DFT results

PET-OMat-S (machine-learned potential) predicts that BiLi2Rb4Sb (Amm2, orthorhombic) (uniaxially strained by +3% along [001]) has a minimum optical phonon frequency ω_min at the Γ point (imaginary modes negative) of 37.35 cm-1.
DFT (PBEsol) predicts that ScRuNiGa (F-43m) has a minimum optical phonon frequency ω_min at the Γ point (imaginary modes negative) of 186.0 cm-1.
DFT (PBEsol) gives HfRuTe (F-43m, cubic) a minimum optical phonon frequency ω_min at the Γ point (imaginary modes negative) of 161.1 cm-1.
HSE06+D3 gives S2Sb2Se (R-3m, rhombohedral) ((0001) plane strained biaxially by -0.75%) a minimum optical phonon frequency ω_min at the Γ point (imaginary modes negative) of 55.76 cm-1.
hybrid DFT (HSE06) gives AuLaO2S (P2_1, monoclinic) a minimum optical phonon frequency ω_min at the Γ point (imaginary modes negative) of 51.31 cm-1.
DFT (r2SCAN) predicts that Cd4SSe3Te2Zn2 (C2, monoclinic) has a minimum optical phonon frequency ω_min at the Γ point (imaginary modes negative) of 38.77 cm-1.
DFT (LDA) gives AgAlSr2 (Fm-3m, cubic) a minimum optical phonon frequency ω_min at the Γ point (imaginary modes negative) of 64.76 cm-1.
hybrid DFT (HSE06) predicts that Cl6HgNa2Sn (R3, rhombohedral) has a minimum optical phonon frequency ω_min at the Γ point (imaginary modes negative) of 44.06 cm-1.